DFT results

| formula | system | functional | remark | result |
|---|---|---|---|---|
| O_i near the SiO2/Al0.25Ga0.75N interface, both polar faces of Al0.25Ga0.75N | 2.4 Å into the Al0.25Ga0.75N from interface 2, the N face, (000-1), of Al0.25Ga0.75N against SiO2, bonded to 2 Al + 2 Ga at charge +2, bonded to 2 Al + 1 Ga at charge -2 | HISS | one site in one model; a metastable level in HSE06; includes a wider rearrangement of the stack; not converged with the cell's size; an unsure charge correction; the same calculation in HSE06 missed its lab check | Fermi level position above the Al0.25Ga0.75N VBM where the stable charge state changes between -1 and -2 2.33 eV |
| interstitial O near the Al2O3/Al0.25Ga0.75N(0001) interface | 4.8 Å into the Al0.25Ga0.75N from interface 1, the Ga face, (0001), of Al0.25Ga0.75N against Al2O3, bonded to 2 Al + 2 Ga at charge +2, bonded to 3 Al at charge -2 | HSE06 | one site in one model; a metastable level; includes a wider rearrangement of the stack; the defect moves or rebonds away from this site; this method missed its lab check | Fermi level position above the Al0.25Ga0.75N VBM where the stable charge state changes between -1 and -2 2.57 eV; EC − Et (-1/-2, Al0.25Ga0.75N) 1.14 eV; Et − Ev (-1/-2), a-Al2O3 2.78 eV; EC − Et (-1/-2, a-Al2O3) 2.65 eV |
| an N dangling bond (backed by two Si) near the interface of Si3N4 on the polar faces of Al0.25Ga0.75N | 1.8 Å into the amorphous Si3N4 from interface 2, the N face, (000-1), of Al0.25Ga0.75N against Si3N4 | r2SCAN | one site in one model; the same calculation in HSE06 missed its lab check | Fermi level position above the Al0.25Ga0.75N VBM where the stable charge state changes between 0 and -1 1.14 eV |